Calculations on O3-type sodium titanium disulfide with DFT (PBE) yield an energy of formation of -1.37 eV/atom.
Calculations on Cd3Ga4MoO12 [Ia-3] with HSE06 hybrid DFT yield a calculated band gap of 2.90 eV.
Calculations on magnesium germanium nitride (MgGeN2) [Pmc21] with r2SCAN meta-GGA yield a density of 4.44 g/cm³ and a cohesive energy of 4.49 eV/atom. Experimentally, MgGeN2 (Pna21) has a density of 4.41 g/cm³ (X-ray density, X-ray powder diffraction).
Calculations on CdSbS2Br [C2/m] (start: r²SCAN) with GW (G₀W₀@r2SCAN) yield a calculated band gap of 2.54 eV.